Q: What does DFT (r2SCAN) give for Ti diffusion along the coincidence interface of Cu(111) with β-Si₃N₄(0001) (periodic interface cell with 9:1 surface cells, 0° between the lattices, Si₃N₄ strain -0.3% × -0.3%) (remark: this method missed its lab check; an idealized interface)?
A: The energy of substitutional Ti relative to the lowest-energy Ti configuration there is 0.00 eV, the energy of the Ti_Cu–V_Cu pair relative to the most stable Ti state there is 0.05 eV and the excess energy of interstitial or interstitialcy Ti over the most favorable Ti state there is 0.29 eV.

Q: What does DFT (PBEsol) give for Ti diffusion along the coincidence interface of Cu(111) with Si-terminated 3C-SiC(111) (matched at 13:9 surface cells, rotated by 13.9°, SiC strained by -1.4% and -1.4%) (remark: the same calculation in r2SCAN missed its lab check; an idealized interface)?
A: The energy of substitutional Ti relative to the lowest-energy Ti configuration there is 0.00 eV and the energy of the Ti_Cu–V_Cu pair relative to the most stable Ti state there is 1.02 eV.

Task: estimate the RPBE result for Ti diffusion along the coincidence interface of Ru(0001) with Si-terminated 3C-SiC(111) (periodic interface cell with 4:3 surface cells, 30° between the lattices, SiC strain 1.4% × 1.4%) (remark: the same calculation in r2SCAN missed its lab check; an idealized interface).
Answer: energy of substitutional Ti relative to the lowest-energy Ti configuration there 0.00 eV, energy of the Ti_Ru–V_Ru pair relative to the most stable Ti state there 1.94 eV and excess energy of interstitial or interstitialcy Ti over the most favorable Ti state there 3.16 eV

Task: estimate the DFT (PBEsol) result for diffusive transport of titanium along the Σ3[11̄0](111) symmetric tilt GB in iridium (fcc) (remark: the same calculation in r2SCAN missed its lab check).
Answer: energy of substitutional Ti relative to the lowest-energy Ti configuration there 0.00 eV and energy of the Ti_Ir–V_Ir pair relative to the most stable Ti state there 1.43 eV